Computed values

- ScZrTiAl (P4/nmm): WC density of electronic states g(E) within roughly 0.2 eV on either side of the Fermi level 0.926 states/eV per atom
- PdSn (11-20) (#194), film 8.1 angstroms in thickness: DFT-PBEsol (remark: doubtful) density of electronic states g(E) within roughly 0.2 eV on either side of the Fermi level 0.535 states/eV per atom
- V3Mo (110) (#63), film 4.9 angstroms in thickness: r²SCAN+D3(BJ)-ATM density of electronic states g(E) within roughly 0.2 eV on either side of the Fermi level 1.017 states/eV per atom
- CaIr2SiGe (100) (#107), film 8.2 angstroms in thickness: DFT-PBEsol density of electronic states g(E) within roughly 0.2 eV on either side of the Fermi level 0.412 states/eV per atom
- Rh3Co4 (11-20) (#166), film 6.5 angstroms in thickness: GAM density of electronic states g(E) within roughly 0.2 eV on either side of the Fermi level 1.199 states/eV per atom, largest on-site spin moment 2.087 μ_B
- GdFe2B2 (101) (#139), film 6.7 angstroms in thickness: DFT-r2SCAN density of electronic states g(E) within roughly 0.2 eV on either side of the Fermi level 0.396 states/eV per atom, spin polarization near the Fermi level 24.88 %, largest on-site spin moment 6.954 μ_B
- CaPt3P (100) (#107), film 8.0 angstroms in thickness: DFT-HSE06 density of electronic states g(E) within roughly 0.2 eV on either side of the Fermi level 0.303 states/eV per atom
- YCoGa (#189): DFT-PBEsol density of electronic states g(E) within roughly 0.2 eV on either side of the Fermi level 0.840 states/eV per atom, Hill shear modulus 39.84 GPa, polycrystalline Young's modulus (Hill) 106.7 GPa, elastic modulus C11 156.7 GPa, elastic modulus C12 74.96 GPa, elastic modulus C13 98.23 GPa
- RuRh8 (100) (#139), film 16.0 angstroms in thickness: WC density of electronic states g(E) within roughly 0.2 eV on either side of the Fermi level 1.326 states/eV per atom
- V4InAlC2 (11-20) (#187), film 5.9 angstroms in thickness: HSEsol density of electronic states g(E) within roughly 0.2 eV on either side of the Fermi level 0.310 states/eV per atom
- Ta2NbAsP2 (Amm2): vdW-DF3-opt1 density of electronic states g(E) within roughly 0.2 eV on either side of the Fermi level 0.182 states/eV per atom
- WPd2 (100) (#71), film 5.5 angstroms in thickness: r²SCAN+SOC density of electronic states g(E) within roughly 0.2 eV on either side of the Fermi level 0.494 states/eV per atom
- HfNbCoSi2 (010) (#12), film 5.7 angstroms in thickness: DFT-HSE06 density of electronic states g(E) within roughly 0.2 eV on either side of the Fermi level 0.519 states/eV per atom
- ZrCu2In, (110)-oriented film, ~9 Å thick, outermost Cu replaced by Au: DFT-r2SCAN density of electronic states g(E) within roughly 0.2 eV on either side of the Fermi level 0.556 states/eV per atom
- TaPd3 (P21/m), (100) surface, 9.5 Å film: r²SCAN+SOC density of electronic states g(E) within roughly 0.2 eV on either side of the Fermi level 0.563 states/eV per atom
- ZrCoCu2 (100) (#139), film 7.2 angstroms in thickness: DFT-PBEsol density of electronic states g(E) within roughly 0.2 eV on either side of the Fermi level 0.758 states/eV per atom
- ScTe2 (#71): DFT-HSE06 density of electronic states g(E) within roughly 0.2 eV on either side of the Fermi level 0.263 states/eV per atom
- CoPt4Pd (110) (#123), film 7.7 angstroms in thickness: WC density of electronic states g(E) within roughly 0.2 eV on either side of the Fermi level 1.372 states/eV per atom, spin polarization near the Fermi level -19.16 %, largest on-site spin moment 2.099 μ_B
- Ta2MoGe2Si4 (#5): r²SCAN+SOC density of electronic states g(E) within roughly 0.2 eV on either side of the Fermi level 0.294 states/eV per atom
- Hf3TaFe4 (110) (#123), film 4.3 angstroms in thickness: DFT-PBEsol density of electronic states g(E) within roughly 0.2 eV on either side of the Fermi level 1.346 states/eV per atom, spin polarization near the Fermi level -42.58 %, largest on-site spin moment 1.354 μ_B
- LaPt4Zn2Al (10-10) (#166), film 6.2 angstroms in thickness: DFT-PBEsol density of electronic states g(E) within roughly 0.2 eV on either side of the Fermi level 0.408 states/eV per atom
- CrWN2 (R3m): DFT-HSE06 (remark: not the ground state) density of electronic states g(E) within roughly 0.2 eV on either side of the Fermi level 0.319 states/eV per atom, spin polarization near the Fermi level -3.87 %, largest on-site spin moment 2.904 μ_B
- HfSbTe (100) (#71), film 9.6 angstroms in thickness: WC+SOC density of electronic states g(E) within roughly 0.2 eV on either side of the Fermi level 0.291 states/eV per atom
- Ti5Mo3 (110) (#123), film 9.0 angstroms in thickness: DFT-PBEsol density of electronic states g(E) within roughly 0.2 eV on either side of the Fermi level 1.435 states/eV per atom